Computed values

crystal; symmetry; theory; bulk modulus B0 [GPa]
LaMg2Cu2 intermetallic; I4/mmm, #139; HSE06; 53
Mg2CdZnSeS3; Cm, #8; GGA-PBEsol; 59
Ge4SSe3; Pmmm, #47; r²SCAN; 64
magnesium yttrium tin oxide (MgY2SnO6); R-3, #148; SevenNet-0 (machine-learned potential); 101
barium calcium palladium oxide (BaCaPdO4); P2/m, #10; GGA-PBEsol; 95
V4Cr intermetallic; I4/m, #87; PET-OMat-S (machine-learned potential); 182
TiLi2 intermetallic; P6/mmm, #191; BEEF-vdW; 37
Ti2Nb2CN3; Imm2, #44; PET-OMat-S (machine-learned potential); 268